When the reaction Ru(tmm)(CO)3(g) + 4 H2O(g) → Ru(s) + 7 CO(g) + 7 H2(g) (tmm: trimethylenemethane) is calculated with optB88-vdW//rev-vdW-DF2 (remark: this method missed its lab check, putting depositions too far uphill), the ΔE_elec of reaction is 8.48 eV, the Gibbs free energy of reaction at 200 °C and 1 bar partial pressure of each gas is 1.09 eV, the Gibbs free energy of reaction at 300 °C and 1 bar partial pressure of each gas is -0.12 eV and the Gibbs free energy of reaction at 400 °C and 1 bar partial pressure of each gas is -1.33 eV.

When the reaction Ni(EtCp)2(g) + 28 H2O(g) → Ni(s) + 14 CO2(g) + 37 H2(g) is calculated with optB88-vdW//rev-vdW-DF2 (remark: this method missed its lab check, putting depositions too far uphill), the ΔE_elec of reaction is 11.15 eV, the Gibbs free energy of reaction at 200 °C and 1 bar partial pressure of each gas is -6.39 eV, the Gibbs free energy of reaction at 300 °C and 1 bar partial pressure of each gas is -8.68 eV and the Gibbs free energy of reaction at 400 °C and 1 bar partial pressure of each gas is -11.07 eV.

When the gas-to-solid reaction forming one HfSi2(s) from HfI4(g) and 4 SiH2Cl2(g), with 2 SiI2(g) and 8 HCl(g) as by-products is calculated with rev-vdW-DF2 (remark: this method missed its lab check, putting depositions too far uphill), the ΔE_elec of reaction is 9.02 eV, the Gibbs free energy of reaction at 200 °C and 1 bar partial pressure of each gas is 5.71 eV, the Gibbs free energy of reaction at 300 °C and 1 bar partial pressure of each gas is 5.07 eV and the Gibbs free energy of reaction at 400 °C and 1 bar partial pressure of each gas is 4.42 eV.

We ran r²SCAN+rVV10//rev-vdW-DF2 on the reaction Co(CH2CHCH2)(CO)3(g) + 1/2 CH3OH(g) → Co(s) + 3/2 CH2CCH2(g) + 3/2 CO2(g) + 1/2 HCHO(g) (remark: this method missed its lab check, putting depositions too far uphill) and found that its ΔE_elec of reaction is 1.53 eV, its Gibbs free energy of reaction at 200 °C and 1 bar partial pressure of each gas is 0.11 eV, its Gibbs free energy of reaction at 300 °C and 1 bar partial pressure of each gas is -0.15 eV and its Gibbs free energy of reaction at 400 °C and 1 bar partial pressure of each gas is -0.41 eV.

When the reaction MoCp2Cl2(g) + 2/3 BH3(g) → Mo(s) + 2 CpH(g) + 2/3 BCl3(g) is calculated with RPBE//rev-vdW-DF2 (remark: this method missed its lab check, putting depositions too far uphill), the ΔE_elec of reaction is -0.98 eV, the Gibbs free energy of reaction at 200 °C and 1 bar partial pressure of each gas is -1.87 eV, the Gibbs free energy of reaction at 300 °C and 1 bar partial pressure of each gas is -2.05 eV and the Gibbs free energy of reaction at 400 °C and 1 bar partial pressure of each gas is -2.23 eV.